Crystal  System  Functional  Remark  Result
aqueous conversion of [Ir(C6H5N3)(OH)(H2O)4]²⁺ (octahedral, singlet, ligand bound by 1 ring N, protonated at ring N) to [Ir(C6H4N3)(H2O)5]²⁺ (octahedral, singlet, ligand bound by 1 ring N)  balanced by liquid water; ligand, in any protonation state: benzotriazole  r2SCAN-D4/SMD//B3LYP-D4 with no outer waters  not checked against measurements  standard Gibbs energy change at 25 °C 8.6 kJ mol⁻¹
amorphous indium gallium oxide with an atomic In:Ga ratio of 1:1  In atom (bonded to 5 O at 2.08 to 2.18 Å), melt-quench model no. 5, without defects  r2SCAN  such values missed their lab check, which had only other elements; a learned potential made the glass  ¹¹⁵In quadrupole coupling C_Q (eQV_zz/h) -183 MHz; electric field gradient asymmetry parameter 0.74